Computed values

We ran HISS on Ba3NAs in P63/mmc (remark: without LO-TO splitting) and found that its top optical phonon is 488 cm-1.

We ran HISS on Ti3AuN in Pm-3m (+2% biaxial strain in the (001) plane) (remark: doubtful: the cells may be in different spin or electronic states, so their differences needn't come from the stated change) and found that its lowest optical phonon at the zone centre (negative if imaginary) is 133.8 cm⁻¹.